Simulation summary

We ran r²SCAN on Rb2SrPa2O7 [I4/mmm] and found that its electrons per atom (filled shells, Rb 4p) is 5.9, its band centre from the valence band top (filled shells, Rb 4p) is -9.83 eV, its electrons per atom (filled shells, Pa 6d) is 1.7, its band centre from the valence band top (filled shells, Pa 6d) is -3.00 eV, its electrons per atom (filled shells, Pa 5f) is 1.5 and its band centre from the valence band top (filled shells, Pa 5f) is -1.67 eV.
We ran r²SCAN on Ag2SbTeS4 [C2/c, No. 15] and found that its resistivity times mean free path along worst axis is 42.9 ×10⁻¹⁶ Ω m².
We ran HSE06 on Pd2Br5Cl [Amm2, No. 38] and found that its calculated gap of one spin is 1.87 eV.
We ran r2SCAN+U on double perovskite Sr2CoUO6 and found that its electrons per atom (filled shells, O 2p) is 4.9 and its band centre from the valence band top (filled shells, O 2p) is -2.71 eV.
We ran r2SCAN+rVV10 on ZrNbTe4 [P2/m] and found that its electrons per atom (filled shells, Zr 4d) is 3.0, its band centre from the Fermi level (filled shells, Zr 4d) is -2.79 eV, its electrons per atom (filled shells, Nb 4d) is 4.2, its band centre from the Fermi level (filled shells, Nb 4d) is -2.70 eV, its electrons per atom (filled shells, Te 5s) is 1.8 and its band centre from the Fermi level (filled shells, Te 5s) is -11.34 eV.
We ran r2SCAN+U on Cr2VO6 [P42/mnm] and found that its bulk modulus is 236 GPa.
We ran r2SCAN shifted to the HSE06 gap on KYTi2O6 [C2/c, No. 15] and found that its refractive index at long wavelengths is 1.86, its electronic permittivity is 3.45, its refractive index at 589 nm is 1.89, its birefringence at long wavelengths is 0.065, its birefringence at 589 nm is 0.069 and its Abbe number is 35.
We ran r²SCAN on Ba4Ga2Al3 [C2/m, No. 12] and found that its elastic constant (C11) is 43.2 GPa, its elastic constant (C12) is 11.7 GPa, its elastic constant (C13) is 9.9 GPa, its elastic constant (C22) is 62.5 GPa, its elastic constant (C23) is 16.7 GPa and its elastic constant (C33) is 35.4 GPa.
We ran r²SCAN on B2 TiRe and found that its formation energy is -0.43 eV per atom.
We ran r²SCAN on Ti3Rh2Au3 [P-62m] and found that its permittivity at 633 nm (ε1) is 3.0 and its permittivity at 633 nm (ε2) is 21.
When CsKMgH4 [Cmcm, No. 63] is calculated with r²SCAN, the r2SCAN gap without the coupling is 3.45 eV.
When K3MnCr2S6 [C2/m] is calculated with HSE06, the calculated band gap is 0.80 eV.
We ran r²SCAN on Ca3Pt3CuAs4 [Pmmm, No. 47] and found that its reflectance (450 nm) is 41 %, its reflectance (550 nm) is 40 %, its reflectance (633 nm) is 39 % and its reflectance (650 nm) is 39 %.
We ran r2SCAN+U on NH4FeMo2O8 [Pnma, No. 62] and found that its hole mass (along c) is 1.7 m_e, its hole mass (along a) is 6.9 m_e and its hole mass (along b) is 26 m_e.
We ran HSE06 on C10H6F4I2N2S [P-1, No. 2] and found that its calculated band gap is 3.16 eV.
When YScAgAu [F-43m, No. 216] is calculated with r²SCAN (remark: metallic, and in good metals electrons carry most of the heat), the bulk over shear modulus is 3.64, the longitudinal sound speed is 3.84 km/s, the transverse sound speed is 1.72 km/s, the mean sound speed is 1.94 km/s, the Debye temperature is 208 K and the minimum lattice thermal conductivity is 0.52 W/(m K).
We ran r²SCAN on TiCu8Zn2 [C2/m, No. 12] and found that its width of hyperbolic range is 0.00 eV and its mean interband ε2 from 800 to 2500 nm is 50.
We ran r2SCAN+U on NiV11O18 [P1] and found that its net magnetic moment is 0.63 μB per atom.
We ran r²SCAN on TiGaAl4 [Cmc21] and found that its colour CIELAB (L*) is 84, its colour CIELAB (a*) is 0.00, its colour CIELAB (b*) is -1 and its colour CIELAB (C*) is 1.
We ran r2SCAN+rVV10 on C6H7NO3 [P21/m] and found that its bulk over shear modulus is 2.09, its longitudinal sound speed is 4.04 km/s, its transverse sound speed is 2.18 km/s, its mean sound speed is 2.44 km/s, its Debye temperature is 350 K and its minimum lattice thermal conductivity is 1.1 W/(m K).
When Sr2LaTa3O11 [Immm, No. 71] is calculated with r²SCAN, the elastic constant (C44) is 37.3 GPa, the elastic constant (C55) is 68.4 GPa and the elastic constant (C66) is 106 GPa.
We ran r2SCAN+rVV10 shifted to the HSE06 gap on LiTlCdSe3 [Cm, No. 8] and found that its refractive index at long wavelengths is 2.64, its electronic permittivity is 6.96, its refractive index at 589 nm is 3.00, its birefringence at long wavelengths is 0.073, its birefringence at 589 nm is 0.115 and its onset of direct absorption at 1 per μm is 1.48 eV.
We ran r2SCAN+rVV10 shifted to the HSE06 gap on Cs2LiAcCl6 [Fm-3m, No. 225] and found that its refractive index at long wavelengths is 1.70, its electronic permittivity is 2.88, its refractive index at 589 nm is 1.72, its Abbe number is 45, its onset of direct absorption at 1 per μm is 6.86 eV and its calculated onset above band gap is 0.23 eV.
We ran r²SCAN on ThAg2P2 [P-3m1] and found that its field gradient Vzz (P) is 1.36 ×10²¹ V/m² and its field gradient's asymmetry (P) is 0.00.
We ran r²SCAN on MgRh3Ge7 [R-3c] and found that its colour CIELAB (L*) is 78, its colour CIELAB (a*) is 1, its colour CIELAB (b*) is 1 and its colour CIELAB (C*) is 1.
When ScMn3C2 [Amm2, No. 38] is calculated with r²SCAN, the formation energy is -0.20 eV per atom.
We ran r²SCAN on TaMn2B4 [Immm, No. 71] and found that its colour CIELAB (L*) is 79, its colour CIELAB (a*) is 0.00, its colour CIELAB (b*) is 5 and its colour CIELAB (C*) is 5.
We ran r²SCAN on YMnAl [Imma] and found that its mean Bader charge (Y) is 1.42 e, its mean Bader charge (Mn) is -0.72 e and its mean Bader charge (Al) is -0.70 e.
We ran r²SCAN on Ca2Ag3GaGe4 [P-4m2, No. 115] and found that its formation energy is -0.27 eV per atom.
We ran HSE06 on Tl3La2BiSe6 [C2/m, No. 12] and found that its calculated band gap is 1.41 eV.
When ScCrPoO6 [P-31c, No. 163] is calculated with r²SCAN, the electron mass (in the ab plane) is 6.8 m_e and the electron mass (along c) is 8.9 m_e.
When V2O3(OH)2 [C2/m] is calculated with HSE06, the calculated least direct gap is 2.63 eV.